compound & symmetry & case & method & remark & result \\
\hline
Y2Ir3PtSi4 & C222 & - & DFT (PBEsol) & - & density of states within about 0.4 eV of the Fermi level 0.459 states/eV per atom \\
Sr4Cu2Al3(110) surface & C2/m & 15.5-Å-thick slab & DFT (PBEsol) & - & density of states within about 0.2 eV of the Fermi level 0.736 states/eV per atom \\
IrAl3(100) surface & P42/mnm & 13.1-Å-thick slab & r²SCAN+D3(BJ) & - & work function 4.43 eV \\
Cs5Br3I2 & C2/m & neutral I interstitial, 30-atom cell & r2SCAN meta-GGA & - & net spin moment of the cell 1 μB; largest spin moment on one atom 0.443 μB \\
ordered AuBr0.5I0.5 & Cmme & neutral I_i center, supercell size: 32 atoms & rVV10 & - & computed widest gap near the Fermi level 1.007 eV; computed gap between filled and empty levels 0.000 eV \\
Cu3AsS4 & I-42m & Fe_Cu center (site 1 of 2), on 1 of 12 sublattice sites & r²SCAN+rVV10 & - & density of states within about 0.4 eV of the Fermi level 0.232 states/eV per atom; spin polarisation near the Fermi level -7.44 %; net spin moment of the cell 3.67 μB; largest spin moment on one atom 3.232 μB \\
AsSBr & P21/m & freestanding sheet, number of layers: 3 & rVV10 & - & computed smallest direct gap 1.440 eV \\
WIr5Al4(110) surface & P4/mmm & 8.2-Å-thick slab & BEEF-vdW & doubtful: it includes the strain energy of another functional's geometry & surface energy 2.32 J/m² \\
K2ScBiTe4 & P2/m & Sn_Bi center, on 1 of 4 sublattice sites & r2SCAN meta-GGA & doubtful: the moment doesn't fit the electron count, so bands are partly filled on this k-mesh & net spin moment of the cell 0.674 μB; largest spin moment on one atom 0.101 μB \\
HfZrMo4O16 & C2/m & - & r²SCAN+D3(BJ) & - & computed band gap 3.37 eV \\
KTlS & P21/m & - & r2SCAN meta-GGA & - & formation energy -0.90 eV per atom \\
CoPTe & P213 & - & PET-OMat-S (machine-learned potential) & - & bulk modulus 123 GPa \\
chalcopyrite magnesium silicon arsenide & - & Hf_Mg center, on 1 of 10 sublattice sites & PBEsol+SOC & - & net spin moment of the cell 1.906 μB; largest spin moment on one atom 0.674 μB; largest orbital moment on one atom, in size 0.082 μB \\
Sc6ZnSnN8 & P-42m & - & DFT (PBEsol) & - & computed widest gap near the Fermi level 1.606 eV; computed gap between filled and empty levels 1.606 eV \\
Ca4MgAg & P4/mmm & Cd_Ag center, on 1 of 4 sublattice sites & PET-OMat-S (machine-learned potential) & - & substitution energy -0.01 eV \\
CoPt2Cu & R-3m & - & PET-OMat-S (machine-learned potential) & - & bulk modulus 197 GPa \\
HgSnBi2 & Fm-3m & - & r2SCAN meta-GGA & - & formation energy 0.21 eV per atom \\
ZnHg3S2Se2 & C2 & - & Stillinger-Weber (force field) & - & shear modulus (Hill average) 23.82 GPa; Young's modulus (Hill average) 63.62 GPa; highest zone-centre vibration of the computed cell 409.2 cm⁻¹; energy of mixing from Hg2SSe and Zn2SSe in the I-42d structure 7.179 meV/atom; Poisson's ratio (Hill average) 0.335; longitudinal speed of sound in a polycrystal 3.623 km/s \\
Zr4FeNi & I422 & Cu_Fe center, on 1 of 4 sublattice sites & SG4 & - & density of states within about 0.4 eV of the Fermi level 1.230 states/eV per atom \\
MgCd5La8Ge2 & I4/mmm & - & r2SCAN meta-GGA & - & formation energy -0.47 eV per atom \\
Ti4P3 & I-43d & As_P center, on 1 of 12 sublattice sites & r²SCAN+SOC & - & substitution energy 0.65 eV \\
ordered In0.8Ga0.2N & I4/m & - & DFT (PBEsol) & - & volume 12.0 Å³ per atom \\
LaZrSbO6 & P312 & (11-20) surface, 10.8 Å film & DFT (PBEsol) & - & electron affinity 4.00 eV \\
Pt4S2Se3Te3 & Cm & freestanding sheet, number of layers: 2 & DFT-LDA & doubtful & work function 4.41 eV \\
TiSn3S5Se3 & P1 & neutral V_Se center (site 1 of 3), supercell size: 24 atoms & OFR2 & - & density of states within about 0.4 eV of the Fermi level 0.128 states/eV per atom \\
CaPtAl & P-62m & - & MS1 & - & density of states within about 0.2 eV of the Fermi level 0.446 states/eV per atom \\
Mg4IrPtSn2 & P-6m2 & Mn_Ir center, on 1 of 4 sublattice sites & PET-OMat-S (machine-learned potential) & - & substitution energy 2.04 eV \\
Al2In13Ga9Se24 & P3 & large pair separation & HSE06+D3(BJ) & - & computed widest gap near the Fermi level 1.353 eV; computed gap between filled and empty levels 1.353 eV \\
Ti12Al2SnPb & P3m1 & - & HSE06 hybrid DFT & - & density of states within about 0.4 eV of the Fermi level 0.609 states/eV per atom; energy of mixing from Ti6AlSn and Ti6AlPb in the P-3m1 structure 0.899 meV/atom \\
AgCuAl2Se4 & I-42m & (100) surface, 14.0 Å film & HISS+SOC & - & electron affinity 4.84 eV \\
Al2BP2As & P3m1 & Si_As center (next to 4 Al), on 1 of 8 sublattice sites & SCAN+rVV10 & doubtful: it includes the strain energy of another functional's geometry & substitution energy 1.91 eV \\
BaPdSiGe2 & I4mm & In substituting for Ge, 1 in 10 & r2SCAN meta-GGA & - & lattice constant a 4.560 Å; lattice constant c 10.30 Å; mean distance from the doped site to its 4 nearest neighbours 2.741 Å; change in volume per atom 1.664 % \\